First-principles data

Q: What does r2SCAN meta-GGA give for SiGe (R3m) (under biaxial strain of +1% in the (11-20) plane, other dimensions fixed)?
A: The theoretical electronic band gap is 0.6 eV.
As measured, Si0.5Ge0.5 (alloy, amorphous) has an optical gap of 1.45 eV (film, hydrogenated a-Si,Ge:H, about 50 at.% Ge, glow discharge, Tauc plot).